Au2 Sb1 Te1 (No. 8); DFT-PBEsol; density of states within about 0.4 eV of the Fermi level: 0.438 states/eV per atom
sodalite-type Sr4Al6O12Te; PBEsol+D3(BJ) (remark: doubtful: it includes the strain energy of another functional's geometry); formation energy: -3.03 eV/atom
Cu1 F1 P1 Sr1 (No. 129), with the lattice vectors of SrCuAsF; MS-PBEl; density of states within about 0.2 eV of the Fermi level: 0.347 states/eV per atom
CdAl4As4S (R3m), +0.5% biaxial strain in the (10-10) plane; DFT-PBEsol (remark: without LO-TO splitting); highest zone-center phonon: 442 cm-1